| formula | symmetry | system | method | specific surface energy [J/m^2] |
|---|---|---|---|---|
| CaZn₂Al₂ | P4/nmm, no. 129 | (110) facet, 4.1-Å-thick slab | PET-OMat-S (machine-learned potential) | 0.9 |
| LaN₂ | Fm3̄m, no. 225 | (110) facet, 8.1-Å-thick slab | r2SCAN+SOC | -2.1 |